Calculated properties

derived from G0W0 with the Bethe-Salpeter equation (from r²SCAN) predicts that double perovskite MoCaBa2O6 has a theoretical absolute offset of the optical energy gap from 2.1 eV of 0.86 eV. derived from G0W0 with the Wannier-Mott model (from r²SCAN) predicts that LuInN2 [R-3m] has a theoretical absolute offset of the optical energy gap from 2.1 eV of 0.31 eV.